DFT results

* K2LaAgI6 [P-3m1]: PBEsol (remark: without LO-TO splitting) ω_max(Γ) 151 cm^-1
* AlCoMn₂ [F-43m, No. 216], (110) plane strained biaxially by -3%: PET-OMat-S+D3(BJ) (machine-learned potential) (remark: without LO-TO splitting) ω_max(Γ) 428 cm^-1
* IrCsSe₂ [R3m, No. 160]: PBEsol (remark: without LO-TO splitting) ω_max(Γ) 218 cm^-1
* hcp Ag [P63/mmc], -2% biaxial strain in the (11-20) plane: PBEsol (remark: without LO-TO splitting) ω_max(Γ) 187 cm^-1
* Na6Ga2As3P [Cm], on the lattice of Na6Al2As3P: r2SCAN (remark: without LO-TO splitting) ω_max(Γ) 294 cm^-1
* CsKLi2Sn2S4 [Cm]: MACE-MPA-0 (machine-learned potential) (remark: without LO-TO splitting) ω_max(Γ) 406 cm^-1
* InSn₂Au₃ [P-6m2, No. 187]: PET-OMat-S (machine-learned potential) (remark: without LO-TO splitting) ω_max(Γ) 138 cm^-1
* B19 PdTi, +2.4% (100) biaxial strain, out-of-plane dimension fixed: PBEsol (remark: without LO-TO splitting) ω_max(Γ) 224 cm^-1
* AlIn₂P₂As [I-4m2, No. 119], pressurized to 2 GPa: r2SCAN (remark: without LO-TO splitting) ω_max(Γ) 413 cm^-1
* CuYSrSe₃ [Cmcm, No. 63]: PET-OMat-S (machine-learned potential) (remark: without LO-TO splitting) ω_max(Γ) 198 cm^-1
* Al₃Ni₂V [P4/mmm, No. 123]: PBEsol (remark: without LO-TO splitting) ω_max(Γ) 358 cm^-1
* Ni4Au [C2/m], on the lattice of Pt4Au: HSE06 (remark: doubtful: the run may have ended in a false, metastable or unconverged electronic or spin state; without LO-TO splitting) ω_max(Γ) 171 cm^-1